Computed values

rev-vdW-DF2//r2SCAN+rVV10 gives the reaction Hf(NEtMe)4 → Hf(NEtMe)3* + NEtMe* (Hf(NEtMe)4 = tetrakis(ethylmethylamido)hafnium) at a full inhibitor layer of acetylacetone (enol) (bound by Hacac → C5H7O2* + ½ H2; 2.7 per nm²) on bare Cu(111) surface (in-plane cell area 1.48 nm²) (remark: not checked against measurements; a product has no bond to the surface, and might desorb; includes a rearrangement of the surface; the inhibitors move aside, over an unknown barrier) a ΔE, separated reactants → adsorbed products of -1.55 eV. PBEsol predicts that random substitution of iridium by aluminum in IrAl (Pm-3m, cubic) (2.8 defects per 100 lattice sites, i.e. 6% of the Ir sublattice) has a theoretical density of 12.9 g/cm³ and a volumetric strain with respect to the ideal crystal with an equal number of sites (error bar of at least 0.5 percentage points) of 0.7 %. rev-vdW-DF2 gives the reaction Ru(dmbd)(CO)3* → Ru(CH3C(CH)C(CH2)CH3)(CO)3* + H* on Ru/Si-terminated CsCl-type RuSi(110) (dmbd: 2,3-dimethylbutadiene) (remark: this method puts whole depositions too far uphill) a reaction energy relative to isolated adsorbed species, without coadsorbate interactions of -1.01 eV. PBEsol gives the band of the Mo-F stretch of F bonded to Mo (mixed with the bend of OH bonded to two Al; the lower in wavenumber of 2 such; one mode per cell) at the reacting site after the step O-H* + MoF6 → O-MoF5* + HF on hydroxylated (0001) surface of α-Al2O3 at a bridging OH coverage of 15.3 nm⁻² (1.4 nm² per periodic cell) (remark: the product may have lower forms) a d_avg of the bonds involved in the stretching mode of 1.895 angstrom.